When the (0 0 1) facet of LaIr4B4 (P42/n) (7.9 Å film) is calculated with DFT-r2SCAN, the electron work function is 4.28 eV.

When the (001) surface of VPd (P4/nmm) (11.9 Å film) is calculated with DFT (LDA), the electron work function is 5.00 eV.

When the (1 1 0) facet of IrCoGa2 (P4/mmm) (6.3 Å film) is calculated with HISS (remark: doubtful), the electron work function is 4.85 eV.

When the (1 1 0) facet of NiAl4 (I4/mmm) (3.9 Å film) is calculated with DFT-PBEsol, the electron work function is 4.50 eV.

When the (1 1 0) facet of FeNi5 (P4/mmm) (6.9 Å film) is calculated with DFT (LDA), the electron work function is 4.81 eV.

We ran DFT-r2SCAN on the (1 0 0) facet of Y3Pt (Pnma) (7.0 Å film) and found that its electron work function is 2.48 eV.

We ran BLYP on the (1 0 0) facet of Au2SnBi (Pmmn) (4.4 Å film) and found that its electron work function is 3.80 eV.

When the (0 1 0) facet of HfPdSi2 (Pmc21) (7.0 Å film) is calculated with DFT-HSE06, the electron work function is 3.39 eV.

We ran r2SCAN+SOC on the (100) surface of HfZrZn4 (Immm) (4.3 Å film) and found that its electron work function is 4.28 eV.

When the (1 0 0) facet of ScNi2Al2 (P4/nmm) (3.8 Å film) is calculated with DFT-PBEsol, the electron work function is 3.94 eV.

We ran DFT-r2SCAN on the (1 0 0) facet of ScSbTe (I4/mmm) (10.3 Å film) and found that its electron work function is 4.60 eV.

We ran HISS on the (10-10) surface of SrAgCu2Sb2 (P-3m1) (7.6 Å film) and found that its electron work function is 5.01 eV.

When the (1 0 1) facet of TaMoN (P4/nmm) (5.7 Å film) is calculated with DFT-PBEsol, the electron work function is 4.57 eV.

We ran r2SCAN+rVV10 on the (1 0 0) facet of NbNiSi (P4/nmm) (3.5 Å film) and found that its electron work function is 4.35 eV.

We ran optB88-vdW on the (0 1 0) facet of Pd5Au (C2/m) (12.4 Å film) and found that its electron work function is 4.97 eV.

We ran DFT-r2SCAN on the (1 0 0) facet of NpRu2Si2 (I4/mmm) (6.2 Å film) and found that its electron work function is 4.29 eV.

We ran DFT-r2SCAN on the (1 1 0) facet of WMoGe2Si2 (P4/mmm) (4.6 Å film) and found that its electron work function is 4.44 eV.

When a (100)-cut slab of Zr2Sn (about 8 Å thick) is calculated with DFT-PBEsol, the electron work function is 3.82 eV.

When a (010)-cut slab of PdZn5 (about 12 Å thick) is calculated with DFT-PBEsol, the electron work function is 4.49 eV.

When the (1 1 0) facet of ordered PdIn0.75Al0.25 (P4/mmm) (11.1 Å film) is calculated with SOGGA, the electron work function is 4.56 eV.

We ran BLYP on a (10-11) film of Ba4Au3 (about 9 Å thick) and found that its electron work function is 0.54 eV.

We ran mBEEF on a neutral chlorine-on-sulfur antisite in a sheet of AlSCl (36-atom cell) (remark: doubtful) and found that its electron work function is 4.16 eV.

When the (1 1 0) facet of PuRu (Pm-3m) (11.7 Å film) is calculated with DFT-PBEsol (remark: doubtful), the electron work function is 3.15 eV.

We ran r2SCAN+SOC on the (1 0 1) facet of Hf2Ti4In2C (I4/mmm) (14.7 Å film) and found that its electron work function is 4.35 eV.

We ran DFT-PBEsol on the (11-20) facet of Sc4PtCu2Al (R-3m) (9.2 Å film) and found that its electron work function is 3.63 eV.

When the (0 0 1) facet of Ta6Nb5 (C2/m) (12.4 Å film) is calculated with DFT-HSE06, the electron work function is 3.81 eV.

When the (10-10) facet of Rh7Ni2 (P-31m) (7.9 Å film) is calculated with DFT-PBEsol, the electron work function is 4.67 eV.

When a (100) film of Sc3SiN (about 9 Å thick (on the ordered crystal's own axes), with Lu for the outermost Sc) is calculated with DFT-r2SCAN, the electron work function is 2.90 eV.

We ran HSEsol on the (110) surface of W4Mo3 (C2/m) (8.6 Å film) and found that its electron work function is 4.66 eV.

We ran BEEF-vdW on the (1 1 0) facet of Bi3Te2Se2 (C2/m) (12.5 Å film) and found that its electron work function is 4.28 eV.

When the (0 0 1) facet of ordered Hf0.8Ti0.2N (I4/m) (4.5 Å film) is calculated with r2SCAN+SOC, the electron work function is 2.77 eV.

When the (1 0 1) facet of Ti2Ni2Ga (P4/mbm) (9.6 Å film) is calculated with SOGGA, the electron work function is 3.63 eV.